compound; system; method; remark; result
bond scission of adsorbed CHCHCHCHC that gives CHCHCH* and CHC* on the Si-terminated (110) surface of Mo5Si3; -; optB88-vdW//rev-vdW-DF2; the same calculation in rev-vdW-DF2 missed its lab check; transition-state energy relative to the adsorbed reactant 1.26 eV
uncovered (111) face of rhodium; band of the rock of CH3 bonded to two Rh (2 modes per cell) at the reacting site after the step OMe* → O* + CH3* (earlier: OMe is adsorbed alone), 1.0 nm² cell; rev-vdW-DF2; "such values missed their lab check in r2SCAN+rVV10; the product may have lower forms"; harmonic band position averaged over modes with intensities as weights 639 1/cm
uncovered (110) face of tungsten; "C atom (in CH3; bonded to 3 H, and to 3 W of the surface; one of 2 alike) of the adsorbed product of the step AlMe2* → AlMe* + Me* (earlier: AlMe3 monomer dissociates at its bond to Me), coverage 0.88 per nm²"; RPBE ΔSCF on r2SCAN+rVV10 geometries; "its lab check passed, but had no case like this; the product may have lower forms"; C 1s BE (vs. EF, one-point calibration to experiment) 284.51 eV
6-layer stack of BN in Ab Bc Ca Ab Ca Ab stacking; sites lettered from the bottom, anions in capitals; rev-vdW-DF2 with spin-orbit coupling; not checked against measurements; "valence band edge Ev(K) relative to the vacuum above the top surface -5.622 eV; fraction of the VBM state localized on layer 1 from the bottom 100 %; fraction of the VBM state localized on layer 2 from the bottom 0.00 %; fraction of the VBM state localized on layer 3 from the bottom 0.00 %; fraction of the VBM state localized on layer 4 from the bottom 0.00 %; fraction of the VBM state localized on layer 5 from the bottom 0.00 %"
a-In–Ga–Zn–O with cation ratio In:Ga:Zn = 3:1:2; "O atom (neighbours Zn at 1.87 Å (which has 4 O), Zn at 1.93 Å (4 O), Zn at 1.93 Å (4 O), In at 2.29 Å (4 O); 2.53 Å from the defect) at an O vacancy with one H 2.8 Å away (charge -1; as H on metal; the missing O was bonded to 1 In, 1 Ga and 2 Zn; the metals nearest to the vacant site are Ga at 1.5 Å, In at 1.8 Å, Zn at 2.7 Å, Zn at 2.9 Å and Zn at 3.0 Å)"; r2SCAN ΔSCF; "not checked against measurements; a learned potential made the glass; it may ionize in a larger cell; metals trap two of the electrons, and in HSE06 such forms are almost never as stable as charge +1; without the cell's charged background, about 0.2 eV higher per unit of positive charge"; O 1s binding energy relative to the average for oxygen in the defect-free film -0.40 eV
InGaZnO4:Hf (R3m) at a doping concentration of 4.9×10²⁰ cm⁻³ (4% of Zn replaced); crystal with Ga and Zn in separate layers, periodic array of neutral dopants, at the undoped r2SCAN lattice, no spin-orbit coupling; TASK on r2SCAN geometries; the same calculation in HSE06 missed its lab check; "c-axis optical effective mass of the undoped host at the same electron density in the rigid-band approximation 0.444 m_0; basal-plane (⊥ c) electron conductivity mass of the pristine host under equivalent rigid-band n-type doping 0.415 m_0"
otherwise H-covered AlN(0001); "reaction B(C2H5)3(g) + NH2* → NH(B(C2H5)2)* + C2H6(g) (exchange with a surface group; the two bonds swap partners) at a surface Al atom, H on three top atoms in four, a neighbouring Al bears H, 1.00 nm² cell"; r2SCAN+rVV10; the surface rearranged as it relaxed; "zero-point energy correction to the activation barrier from the adsorbed state -0.14 eV; ZPE contribution to the barrier height measured from the separated reactants -0.12 eV; zero-point energy correction to the reaction energy (separated reactants to separated products) -0.06 eV"
α-cristobalite SiO2(101) with 4.9 single Si-OH groups per nm²; "reaction O-H* + O-ZrCl3* → (O)2ZrCl2* + HCl (later ligand exchange; following O-H* + ZrCl4 → O-ZrCl3* + HCl; the grafted Zr is bonded to one O and one OH of the surface), 1.63 nm² cell"; r2SCAN+rVV10; not checked against measurements; "reaction energy to the separated products 0.80 eV; energy change of reaction up to the adsorbed products 0.57 eV; desorption energy of the volatile product 0.23 eV"
SiI2OCH(CH3)2* → SiIOCH(CH3)2* + I* on Si/Ti-terminated Ti5Si3(0001); -; harmonic transition-state theory on optB88-vdW//rev-vdW-DF2; "the same calculation in rev-vdW-DF2 missed its lab check on barriers; the program warned about an electronic state; the barrier may be far too high, as the path may not begin at the reactant's lowest pose"; "log10 of the rate constant of the forward reaction in s⁻¹ at 200 °C 5.9; log10 of the rate constant of the forward reaction in s⁻¹ at 300 °C 7.0; log10 of the rate constant of the forward reaction in s⁻¹ at 400 °C 7.8; log10 of the reverse reaction rate per site in s⁻¹ at unit coverages and 300 °C -5.0"
single layer Pb2SSe of SnS type (upper: Pb and S, lower: Pb and Se); relaxed from a polar start; DFT (r2SCAN); not checked against measurements; "in-plane lattice constant along armchair 4.353 Å; lattice period along the zigzag axis 4.296 Å; height difference h between the uppermost and lowermost atomic planes 2.85 Å; armchair component of the polar cation displacement 0.164 Å; in-plane 2D electric polarization 122 pC/m; electrostatic potential difference (top vacuum minus bottom vacuum) 0.094 V"
baddeleyite (zirconia); Sr substitutional on Zr neighboring an O vacancy defect, charge -1, spin 1/2, on the O site with 3 Zr at a mean 2.09 Å, about C1 symmetry, nucleus: Zr with 6 O at 2.07 to 2.18 Å, with the most spin; hybrid DFT (HSE06); not checked against measurements; "quadrupole interaction constant eQV_zz/h for zirconium-91 -55.6 MHz; EFG asymmetry parameter η 0.34"
clean (10-10) surface of wurtzite ZnO; "surface Zn atom (bonded to 3 O, and to O of the adsorbate; 0.1 Å above the adsorbate-free surface's top heavy atom) beside reacted acetic acid (split into C2H3O2 (on Zn) and H (on O)), coverage 0.75 per nm²"; r2SCAN ΔSCF on r2SCAN+rVV10 geometries; "its calibration, in a metal, may not carry over; other products may be lower"; Zn 2p3/2 BE (vs. E_vac of the adsorbate-free surface, one-point calibration to experiment) 1026.08 eV
gaseous SiCl3(Me-amd); name: trichloro(N,N'-dimethylacetamidinato)silane; G0W0@ωB97X-D3(BJ)//ωB97X-D3(BJ); not checked against measurements; "binding energy of the occupied level numbered 20 from the HOMO, degenerate sets counted once 22.1 eV; binding energy of the occupied level numbered 21 from the HOMO, degenerate sets counted once 23.9 eV; binding energy of the occupied level numbered 22 from the HOMO, degenerate sets counted once 24.1 eV; binding energy of the occupied level numbered 23 from the HOMO, degenerate sets counted once 24.4 eV; binding energy of the occupied level numbered 24 from the HOMO, degenerate sets counted once 24.8 eV; binding energy of the occupied level numbered 25 from the HOMO, degenerate sets counted once 25.3 eV"
β-Si3N4(0001) with 6.0 NH2 and 6.0 NH per nm²; reaction N-H* + V(NMe2)4 → N-V(NMe2)3* + HNMe2 (first ligand exchange), 1.50 nm² cell; RPBE//r2SCAN+rVV10; "not checked against measurements; includes a rearrangement after desorption"; desorption energy of the volatile product -2.00 eV
a single Mo adatom on Al(111) under 3% of biaxial tension; -; r2SCAN+rVV10; functionals disagree on its spin; energy change on swapping places with a surface atom -2.084 eV
amorphous In-Ga-Zn oxide (In:Ga:Zn = 10:1:1); O atom (bonded to 4 In at 2.07 to 2.30 Å), defect-free, quenched sample 5; LAK on r2SCAN geometries; "such values missed their lab check; a learned potential made the glass"; ¹⁷O NMR quadrupolar coupling parameter C_Q -2.50 MHz